compound; system; functional; Zn–Se(leaving group) Wiberg bond index; intrinsic atomic orbital partial charge on the central zinc atom [e]; q_IAO(leaving Se) [e]
the first transition state in the aqueous oxidation of the Zn-Se bond of Zn(OH)(H2O)2-SeH (a cluster model of ZnSe) by Br2; "3 further explicit waters, etchant at 1 mol/L, multistep oxidation; at this point: Se-Br forms"; ωB97M-V/SMD//B3LYP-D4; 0.37; 1.46; -0.79